DFT results

According to transition-state theory on RPBE//r2SCAN+rVV10, the reaction O-AlMeCl* + NH2 → O-AlCl(CH2)* + NH3 (hydrogen abstraction by a radical; following O-H* + AlMe2Cl → O-AlMeCl* + CH4; the grafted Al is bonded to one O and one OH of the surface) on α-cristobalite SiO2(101) with 4.9 single silanols per nm² (1.63 nm² cell) (remark: not checked against measurements; a lower path may exist; depends by tenths of an eV on whether the radical is hydrogen-bonded; depends on whether the radical takes a hydrogen bond) has a log10 of the pseudo-first-order rate constant (s⁻¹) for reaction of a free site with the gas at 1 Torr and 100 °C of 0.8, a log10 of the pseudo-first-order rate constant (s⁻¹) for reaction of a free site with the gas at 1 Torr and 200 °C of 1.3, a log10 of the pseudo-first-order rate constant (s⁻¹) for reaction of a free site with the gas at 1 Torr and 300 °C of 1.7 and a log10 of the pseudo-first-order rate constant (s⁻¹) for reaction of a free site with the gas at 1 Torr and 400 °C of 1.9. At the transition-state theory on rev-vdW-DF2//r2SCAN+rVV10 level, the reaction S-H* + WF6 → S-WF5* + HF (first ligand exchange) on mixed SH- and H-terminated Ge(100)-(2×1), one of each on every dimer, SH all on one side of the dimer row (surface cell area 1.28 nm²) (remark: r2SCAN+rVV10 missed its lab check on barriers) shows a log10 of the gas-surface reaction rate in s⁻¹ per free site at a reactant gas pressure of 1 Torr and 100 °C of -10.2, a log10 of the gas-surface reaction rate in s⁻¹ per free site at a reactant gas pressure of 1 Torr and 200 °C of -8.0, a log10 of the gas-surface reaction rate in s⁻¹ per free site at a reactant gas pressure of 1 Torr and 300 °C of -6.6, a log10 of the gas-surface reaction rate in s⁻¹ per free site at a reactant gas pressure of 1 Torr and 400 °C of -5.6, a log10(k/s⁻¹) from the adsorbed state at 100 °C of -1.9 and a log10(k/s⁻¹) from the adsorbed state at 200 °C of 0.7. At the transition-state theory on RPBE//r2SCAN+rVV10 level, the etch step (*Si)SiCl3 + Cl(g) → *Si• + SiCl4(g) (Cl• breaking the last Si-Si back bond; once the site has reacted with 2 HCl) on dimer-reconstructed Si(100)-(2×1) surface with each dimer atom capped by one H (surface unit cell of 1.18 nm²) (remark: r2SCAN+rVV10 missed its lab check on barriers; a barrierless path may exist; semilocal DFT tends to lower or remove radicals' barriers; the path was followed in a higher electronic state; without the halogen atom's spin-orbit coupling) shows a log10 of the rate of passing over the activation barrier in s⁻¹ per available site, gas reactant at 1 Torr, 25 °C of 1.8, a log10 of the rate of passing over the activation barrier in s⁻¹ per available site, gas reactant at 1 Torr, 250 °C of 2.9 and a log10 of the rate of passing over the activation barrier in s⁻¹ per available site, gas reactant at 1 Torr, 600 °C of 3.6.